crystal, case, functional, remark, result
In-Zn-O in the amorphous phase (In:Zn at. ratio 1:5), "O atom (bonded to 1 In and 3 Zn at 1.96 to 2.23 Å) (the higher in coupling of 2 such), pristine, quenched model 2", LAK on r2SCAN geometries, such values missed their lab check; a learned potential made the glass, quadrupole coupling C_Q of ¹⁷O -2.87 MHz
sinoite (Si2N2O), "B on the Si site complexed with H in an interstitial position (B_Si–H_i), charge 0, C1 symmetry, local vibrational mode: the highest of 2, mainly a stretch of O-H", r2SCAN, -, share of the mode's kinetic energy (on the defect's H) 0.94; share of the mode's kinetic energy (on an O 0.96 Å from the defect's H) 0.06
a-InGaZnO4 obtained at a quenching rate of 3 K ps⁻¹, "O atom (bonded to 2 In and 2 Zn; 3.86 Å from the defect) at interstitial H (charge +1; as a hydroxyl; nearest metals Zn at 2.3 Å, Ga at 2.4 Å, Zn at 2.4 Å, In at 2.6 Å and Zn at 2.7 Å)", r2SCAN, such values missed their lab check; a learned potential made the glass, quadrupole coupling C_Q of ¹⁷O -4.30 MHz; field-gradient asymmetry η 0.58
dissociation of aqueous [TiO(HPO4)(H2O)4] into H⁺ and [Ti(HPO4)(OH)3(H2O)2]⁻, "ligand, in any protonation state: phosphate", r2SCAN-D4/SMD//B3LYP-D4 with no outer waters and a literature proton hydration energy, the same calculation in ωB97M-V/SMD missed its lab check; the method's mean absolute error on like measurements is 4.0 log units, pKa at 25 °C -1.5